- gallium nitride, Pt_Ga, charge 0, spin 3/2, about C3v symmetry, nucleus: Ga with 4 N at 1.94 to 1.95 Å, 3.22 Å from the atom with the most spin, mean of 3 alike: HSE06 hybrid DFT CQ(⁶⁹Ga) 4.57 MHz, η 0.14, net spin within the atom's Voronoi cell 0.006 electrons, d-projected spin magnetization within the atom's PAW sphere 0.005 electrons
- monoclinic gallium oxide, C_i, charge +3, spin 1/2, about Cs symmetry, nucleus: Ga with 4 O at 1.79 to 1.96 Å, 2.68 Å from the atom with the most spin: DD-PBE0 on HSE06 geometries (remark: this charge is never the stable one) CQ(⁶⁹Ga) 44.7 MHz, net spin within the atom's Voronoi cell 0.016 electrons